Calculated properties

formula & method & remark & result \\
\hline
WS2/PdS2 heterobilayer & r2SCAN+rVV10 with HSE06 band edges & this method failed a lab check: barrier for holes & hole barrier from PdS2 into WS2 -0.372 eV \\
SiH on GeH & r2SCAN+rVV10 with HSE06 band edges & this method failed a lab check: barrier for holes & hole barrier from GeH into SiH 0.446 eV \\
Mg(OH)2 on MoSTe & r2SCAN+rVV10 with HSE06 band edges & this method failed a lab check: barrier for holes & hole barrier from MoSTe into Mg(OH)2 0.962 eV \\
In2Se3-tet on PtS2 & r2SCAN+rVV10 with HSE06 band edges & this method failed a lab check: barrier for holes & hole barrier from PtS2 into In2Se3-tet -1.36 eV \\
PtSe2/SnSe heterobilayer & r2SCAN+rVV10 with HSE06 band edges & this method failed a lab check: barrier for holes & hole barrier from SnSe into PtSe2 0.879 eV \\
Mo0.5W0.5S2 on PtTeS & r2SCAN+rVV10 with HSE06 band edges & this method failed a lab check: barrier for holes & hole barrier from PtTeS into Mo0.5W0.5S2 -0.373 eV \\
MoS2/Sb2Te2Se heterobilayer & r2SCAN+rVV10 with HSE06 band edges & this method failed a lab check: barrier for holes & hole barrier from Sb2Te2Se into MoS2 0.974 eV \\
GeI2/PtS2 heterobilayer & r2SCAN+rVV10 with HSE06 band edges & this method failed a lab check: barrier for holes & hole barrier from PtS2 into GeI2 -0.594 eV \\